Simulation summary

## SiH(CH3)3 on the (110) surface of molybdenum precovered with 4.5 N(CH3)2 species per nm², 1.12 nm² cell
r2SCAN+rVV10//rev-vdW-DF2 results
remark: the same calculation in rev-vdW-DF2 missed its lab check on clean surfaces
ΔE_ads (negative for stable adsorption): -0.37 eV